{"compound": "antiferroelectric NaCN", "method": "HSE", "calculated smallest valence-to-conduction band gap at the same k-point [eV]": 7.086}
{"compound": "Sc2O3", "space_group": "R-3", "method": "r²SCAN", "calculated smallest valence-to-conduction band gap at the same k-point [eV]": 4.688, "experiment": "Sc2O3 (Ia-3): band gap = 5.7 eV"}
{"compound": "ScGa2AlN4", "space_group": "Pmm2", "system": "+1% uniaxial strain along [100]", "method": "r²SCAN", "calculated smallest valence-to-conduction band gap at the same k-point [eV]": 3.186}
{"compound": "AlNaI4", "space_group": "I-4", "method": "HSE", "calculated smallest valence-to-conduction band gap at the same k-point [eV]": 4.966}
{"compound": "GaCdSbSe", "space_group": "R3m", "method": "HSE", "calculated smallest valence-to-conduction band gap at the same k-point [eV]": 1.005}
{"compound": "AgNa2Cl3", "space_group": "Immm", "system": "-1% biaxial strain parallel to (001)", "method": "GGA-PBEsol", "calculated smallest valence-to-conduction band gap at the same k-point [eV]": 2.868}
{"compound": "ordered AgCl0.75Br0.25", "space_group": "I-42m", "system": "ε_[001] = -1.5%, uniaxial", "method": "HISS", "calculated smallest valence-to-conduction band gap at the same k-point [eV]": 3.220}
{"compound": "Ti2HfS6", "space_group": "P-31m", "system": "-0.5% biaxial strain parallel to (0001)", "method": "vdW-DF-cx", "remark": "doubtful: the gap is so narrow that the bands may be crossed or inverted", "calculated smallest valence-to-conduction band gap at the same k-point [eV]": 0.695}